r²SCAN run on an O vacancy with added Cl near the interface of SiO2 on Si0.75Ge0.25(001) strained to Si, 0.3 Å into the Si0.75Ge0.25 from interface 1 (remark: one site in one model; not checked against measurements) finished: passivation reaction energy relative to Cl2 molecules, with the Fermi level at Si0.75Ge0.25 midgap (negative if exothermic) = -1.42 eV, passivation reaction energy (negative if exothermic) from HCl, releasing 1/2 H2, Fermi level at mid-gap of Si0.75Ge0.25 = -0.45 eV
r²SCAN run on ZnS in the layered hexagonal phase, with the layers constrained to be flat, stress-free (remark: not checked against measurements) finished: ΔE relative to wurtzite = 348.9 meV per formula unit
r2SCAN ΔSCF on r2SCAN+rVV10 geometries run on α-cristobalite SiO2(101) with 4.9 Q³ silanols/nm², F atom (in HF, which has no bond to the surface; bonded to H; accepting 2 H bonds from O, donating an H bond to O) of reacted atomic F (turned into HF (with H from the slab, with no bond to the surface)), coverage 0.61 per nm² (remark: not checked against measurements; other products may be lower; less sure, as electrons probably drifted into a level that the hole pulls down) finished: EB(F 1s) − EB(F 1s, F bonded to H in HF gas) = -1.96 eV, F 1s BE shift due to final-state effects, referenced to F bound to H in HF vapor = -2.28 eV
rev-vdW-DF2//r2SCAN+rVV10 run on hydroxylated m-HfO2(-111) with 2.3 terminal and 2.3 bridging OH per nm², reaction O-H* + NbCl5 → O-NbCl4* + HCl (first ligand exchange), 1.31 nm² cell (remark: not checked against measurements; a surface atom is also pulled from its site; other bonds change too) finished: final-state energy with the by-product desorbed, referenced to the isolated reactants = -1.35 eV, energy required to desorb the gaseous product = 0.63 eV
RPBE//rev-vdW-DF2 run on reaction Co(iPr-dad)2(g) + SiH4(g) → CoSi(s) + iPr-dad(g) + CH3CH(CH3)NCCHNC(CH3)CH3(g) + 3 H2(g), iPr-dad: 1,4-diisopropyl-1,4-diazabutadiene (remark: this method missed its lab check, putting depositions too far uphill) finished: electronic energy of reaction = -0.10 eV, reaction free energy at 200 °C with each gas at 1 bar = -2.60 eV, reaction free energy at 300 °C with each gas at 1 bar = -3.05 eV, reaction free energy at 400 °C with each gas at 1 bar = -3.50 eV
HISS run on wurtzite GaN (space group P63mc), P on N's site next to a vacancy of Ga, net spin 1 μB at charge 0 and 0 μB at charge -1 (remark: the same atoms are lower as another defect; it has rearranged away from the named sites; one vibration describes it poorly; such values missed their lab check) finished: SHR in charge state 0, from the geometry of charge state -1 = 50, effective mode energy in charge state 0, one-dimensional 0/-1 configuration coordinate = 44 meV, SHR in charge state -1, from the geometry of charge state 0 = 33, effective mode energy in charge state -1, one-dimensional 0/-1 configuration coordinate = 32 meV
HSE06 on r2SCAN geometries run on a-GaZnO (Ga:Zn = 1:5), O atom (bonded to 4 Zn; 3.82 Å from the defect) at interstitial H (charge -1; as a hydroxyl; nearest metals Zn at 2.2 Å, Zn at 2.4 Å, Zn at 2.4 Å, Zn at 2.4 Å and Zn at 2.8 Å) (remark: such values missed their lab check; a learned potential made the glass; it may ionize in a larger cell; metals trap two of the electrons, and in HSE06 such forms are almost never as stable as charge +1; includes a lasting rearrangement of the glass; the sign means little, as η is near 1) finished: nuclear quadrupole coupling constant C_Q of ¹⁷O = 1.83 MHz
RPBE run on Si2N• center near the Si3N4/Si(001) interface, 3.0 Å into the amorphous Si3N4 from interface 1, total charge 0, reaction: N-H → bare N + H on a nearby anion (remark: one path at one site in one model; not checked against measurements) finished: barrier for the forward reaction = 1.85 eV, energy of the transition state relative to the final state = 1.03 eV, total-energy change from initial to final state = 0.82 eV
r²SCAN run on amorphous In-Ga-Zn oxide (In:Ga:Zn = 5:1:6), In atom (bonded to 5 O; 2.41 Å from the defect) at interstitial H (charge +1; as a hydroxyl; nearest metals In at 2.4 Å, Zn at 2.5 Å, In at 2.6 Å, In at 2.7 Å and In at 3.0 Å) (remark: not checked against measurements; a learned potential made the glass; without the cell's charged background, about 0.2 eV higher per unit of positive charge; with the core hole its sign may differ) finished: In 1s binding energy shift in the initial-state approximation, relative to the In mean in the pristine film = 0.41 eV, initial-state In 1s core-level shift (CLS) from the same atom's binding energy in the pristine structure = 0.33 eV
r2SCAN+rVV10 run on short-circuited Mo(110)/Hf0.5Zr0.5O2(001)/Mo(110) capacitor with a polar Pca2_1 film, 8 cation planes thick, ordered alloy, bcc Mo strained to fit the film, abrupt single-domain model, polarization counted from cubic fluorite, polarized from bottom to top, with one added O atom between cation planes 5 and 6 from the bottom, one per 79 Å², neutral cell (remark: not checked against measurements; the added atom left the layer that it was put in; the defect may be spread over several sites) finished: distance from the added O to the nearest Zr after relaxation = 2.02 Å, distance from the added O to the nearest O (after relaxation) = 2.52 Å, distance from the added O to the nearest Hf after relaxation = 2.01 Å
DD-PBE0 run on F_i defect in amorphous Ga-Zn oxide, cation ratio Ga:Zn = 1:1, mean over sites, Fermi level at the conduction band minimum, against ½F2 (remark: a learned potential made the glass; not checked against measurements) finished: defect formation energy, q = -1 = -4.27 eV
collision-limit rate theory on ωB97M-V//ωB97X-D3(BJ) run on gas-phase formation of Re(HCOO)Cl4 and HCl from ReCl5 and HCOOH by protonolysis (remark: this method missed its lab check on rates; no saddle was found, and the real rate may be far lower; strong spin-orbit coupling is left out) finished: log₁₀ of an upper limit to the reaction efficiency per collision at 100 °C in the high-pressure limit = -0.6, log₁₀ of an upper limit to the reaction efficiency per collision at 200 °C in the high-pressure limit = -0.7, log₁₀ of an upper limit to the reaction efficiency per collision at 300 °C in the high-pressure limit = -0.8, log₁₀ of an upper limit to the reaction efficiency per collision at 400 °C in the high-pressure limit = -0.8
optB86b-vdW on r2SCAN geometries run on cubic AlRu (space group Pm-3m, #221), vacancy-mediated migration of potassium, on Al's site, paired with a vacancy of Al, rich limits set by the pure elements or spontaneous vacancies, ignoring other compounds (remark: the same calculation in r2SCAN missed its lab check; a structure wasn't relaxed in its final electronic state; a lower path may be missing; the vacancy wasn't relaxed in its final electronic state; diffusion in real samples may be far faster) finished: diffusion activation energy at the equilibrium vacancy concentration under Ru-rich conditions = 4.24 eV, diffusion activation energy at the equilibrium vacancy concentration under Al-rich conditions = 5.50 eV
r²SCAN run on a-InGaZnO (In:Ga:Zn = 5:1:3), 12 non-hydroxyl O atoms (those within 4 Å of the defect) at interstitial H (charge -1; as a hydroxyl; nearest metals In at 2.3 Å, Zn at 2.5 Å, In at 2.5 Å, In at 2.7 Å and Zn at 3.0 Å) (remark: not checked against measurements; a learned potential made the glass; metals trap two of the electrons, and in HSE06 such forms are almost never as stable as charge +1; includes a lasting rearrangement of the glass; without the cell's charged background, about 0.2 eV higher per unit of positive charge) finished: average initial-state O 1s core-level binding energy shift relative to the same atoms in the defect-free structure = -0.05 eV
r²SCAN run on Si, Pt_Si-Sb_Si associate, net spin 1 μB at charge 0 and 0 μB at charge -1 (remark: the spin is unsure) finished: ΔQ (0/-1) = 4.80 amu^½ Å, maximum ionic displacement between the 0 and -1 charge states = 0.28 Å
ωB97M-V/C-PCM//B3LYP-D4 run on HCl-mediated Ge–O bond scission in the GeO2 model cluster Ge(OH)F2-OGe(OH)3 in water, 3 further explicit waters, etchant at 1 mol/L, its parts already together, an alternative to the lowest path found, associative path (remark: this method missed its lab check) finished: activation free energy at 25 °C (largest rise from the reactants or any earlier minimum) = 27.2 kJ/mol
r2SCAN+rVV10 run on α-AlF3(01-12) + 1 AlF3, reaction Al* + 3 F* + THF(g) → AlF3(THF)(g) at the added Al atom (originally bonded to 5 F), 1.92 nm² cell (remark: not checked against measurements) finished: energy change of the overall reaction per etched atom = 1.70 eV
PW6B95-D3(BJ)//ωB97X-D3(BJ) run on the product complex of the gas-phase ligand exchange VCl4 + AlI3 → VCl3I + AlClI2, doublet (remark: not checked against measurements) finished: H_rel (298 K, separated reactants as zero) = -70.3 kJ/mol
PBEsol on HSE06 geometries run on hexagonal BN, N_B-V_B associate, at the measured lattice, charge +1, spin 1, about C2v symmetry, nucleus: N with 1 N at 1.36 Å and 2 B at 1.44 to 1.45 Å, 1.36 Å from the atom with the most spin, mean of 2 alike finished: ¹⁴N isotropic hyperfine coupling constant = -1.76 MHz, ¹⁴N anisotropic hyperfine constant b (A∥ = a + 2b) = 2.55 MHz, e²Qq/h (¹⁴N) = 3.12 MHz, spin density integrated over the atom's Voronoi cell = 0.098 electrons
G0W0@ωB97X-D3(BJ)//ωB97X-D3(BJ) run on gaseous Al(iPr)Cl2, name: dichloro(isopropyl)aluminium (remark: not checked against measurements) finished: BE of occupied level 14 (levels counted from the highest, degeneracies grouped) = 22.6 eV, BE of occupied level 15 (levels counted from the highest, degeneracies grouped) = 24.9 eV, BE of occupied level 16 (levels counted from the highest, degeneracies grouped) = 25.0 eV
r2SCAN on HSE06 geometries run on sapphire (Al2O3), Ge_Al-N_O associate, charge +1, spin 1/2, about C1 symmetry, nucleus: O with 4 Al at 1.86 to 2.05 Å, 2.7 Å from the atom with the most spin, mean of 2 alike (remark: in a test radical the isotropic part was over 25% off the all-electron value) finished: isotropic ¹⁷O hyperfine constant A_iso = -15.0 MHz, ¹⁷O anisotropic hfi parameter (A∥ − a)/2 = -8.46 MHz
r2SCAN-D4/SMD//B3LYP-D4 run on Si–Si bond scission by OH⁻ in water for the silicon model cluster SiH(SiH3)2–SiH3, 4 further explicit waters, etchant at 1 mol/L, associative path (remark: this method missed its lab check) finished: ΔG of the product complex vs. separated reactants (25 °C) = -53.6 kJ/mol
r²SCAN run on added Nb atom in a-Ta75Si25, relaxed from the largest voids, mean over sites (remark: not checked against measurements; a learned potential made the glass) finished: incorporation energy with respect to bulk Nb = 1.31 eV
r2SCAN+rVV10 run on a 4-atom Mn cluster on Ir(111), lowest flat-lying form finished: shortest Mn-Mn distance in the cluster = 2.83 Å, closest contact with a surface Ir atom = 2.53 Å, sum of the Bader charges of the cluster atoms = 2.42 e, net Hirshfeld spin moment of the cluster = 0.0 μ_B, E_adh, frozen free-cluster reference (positive = bound) = 12.57 eV